Computed values

Compound  System  Functional  Remark  Result
underdense amorphous InGaZnO4 of density 4.75 g/cm³  O atom (bonded to 2 In and 2 Zn; 3.17 Å from the defect) at an O vacancy holding one H (charge +1; as H on metal; the missing O was bonded to 1 In, 1 Ga and 1 Zn; nearest metals In at 2.0 Å, Zn at 2.0 Å, Ga at 3.4 Å, In at 3.6 Å and Zn at 4.1 Å)  DFT-r2SCAN  such values missed their lab check; a learned potential made the glass  C_Q (e²qQ/h) of ¹⁷O 1.47 MHz; asymmetry parameter of the nuclear quadrupole interaction 0.81
non-crystalline SiO2 with 4.1 surface OH groups per square nanometer  reaction O-H* + HfCp2Cl2 → O-Hf(C5H5)Cl2* + CpH (HfCp2Cl2 = dichlorobis(cyclopentadienyl)hafnium), simulation cell cross-section 1.45 nm²  optB88-vdW//r2SCAN+rVV10  r2SCAN+rVV10 missed its lab check on barriers; a higher saddle may lie on the way; one patch of a glass that a learned potential made; the adsorbed and transition states count from slightly different forms of the surface; the slab has a lower form  activation energy Ea referenced to the adsorbed state 1.47 eV